According to r2SCAN, Cu<sub>8</sub>Co (I4/mmm) has a formation energy per atom of 0.1 eV/atom.
At the r2SCAN level, Pb3SnS4 (R-3m) (remark: without LO-TO splitting) shows a top zone-centre optical mode of 237 cm-1.
At the PET-OMat-S (machine-learned potential) level, ordered Cd<sub>0.8</sub>Zn<sub>0.2</sub>Se<sub>0.4</sub>Te<sub>0.6</sub> (R3m) shows a bulk modulus B of 38 GPa.
According to r2SCAN, GeSi2 (Imma) (-1% uniaxial strain along [010]) has a lowest zone-center optical phonon frequency (negative if imaginary) of 109.5 cm-1, a κ<sub>l</sub>,avg (300 K) of 59.89 W/m-K and an average lattice thermal conductivity of the isotopically pure crystal at 300 K of 67.53 W/m-K.